Calculated properties

- RbCdGaBr6 (P312): r²SCAN electron effective mass m* 0.68 m0
- Ni2GeSb (P-6m2): PET-OMat-S (machine-learned potential) (remark: without LO-TO splitting) highest optical phonon frequency at Γ 297 cm^-1
- RhPt5 (C2/m), +2.4% uniaxial strain along [100]: optPBE-vdW N(E) within ~0.2 eV of EF 2.014 states/eV per atom, energy relative to the unstrained structure 4.356 meV per atom, stress along the uniaxial loading direction (positive for tension) 3.685 GPa
- In4Sb3As (Pm-3m): HSE06 (remark: doubtful: the cell and its end members may not have kept one structure) excess enthalpy over a mechanical mixture of Fm-3m InAs and Fm-3m InSb 30.41 meV per atom